DFT results

According to r²SCAN + one-dimensional multiphonon theory with HSE06 coupling, interstitial Pt in α-quartz SiO2 (P3221) (net spin 1 μB at charge -1 and 0 μB at charge -2, in a metastable form at charge -2) (remark: one charge is never the lowest (negative U); the repulsion is overstated; such values missed their lab check badly, and real capture can be far faster) has a direct NMP electron capture cross section, 300 K, charge state -1 of 1e-18 cm². At the r²SCAN + one-dimensional multiphonon theory with HSE06 coupling level, a substitutional arsenic impurity complexed with carbon in an interstitial position in Si (silicon) (net spin moment: 1 μB for charge 0, 0 μB for charge -1) (remark: it has rearranged away from the named sites; from an extrapolated curve; other routes probably dominate; such values missed their lab check badly, and real capture can be far faster) shows a direct non-radiative multiphonon capture cross-section for holes at 300 K, defect initially in charge state -1 of 1.2e-20 cm². At the HSE06 + one-dimensional multiphonon theory level, boron on the gallium site complexed with a vacancy on the gallium sublattice in GaN (gallium nitride) (net spin moment: 1 μB for charge -2, 0 μB for charge -3) (remark: the carrier changes its orbital on the way; other routes probably dominate; such values missed their lab check badly, and real capture can be far faster) shows a direct NMP electron capture cross section, 300 K, charge state -2 of 1e-23 cm², a direct NMP electron capture cross section, 150 K, charge state -2 of 1.5e-24 cm², a direct NMP electron capture cross section, 450 K, charge state -2 of 2.4e-23 cm², an electron capture coefficient C$_{n}$ at 300 K by direct multiphonon capture, initial charge state -2 of 2.7e-16 cm³/s and an apparent activation energy for thermally activated electron capture, from σ$_{n}$(T) near 300 K, capture at charge -2 of 0.06 eV. According to HISS + one-dimensional multiphonon theory with HSE06 coupling, nickel on the silicon site in zinc-blende SiGe (F$\bar{4}$3m) (alloy with ordered site occupancy, spin-only moment 1 μ_B at charge state +1, 2 μ_B at charge state 0) (remark: the same atoms are lower as another defect; the spin is unsure; a real capture probably passes through an excited state; such values missed their lab check badly, and real capture can be far faster) has a direct non-radiative multiphonon capture cross-section for holes at 300 K, defect initially in charge state 0 of 8.6e-14 cm².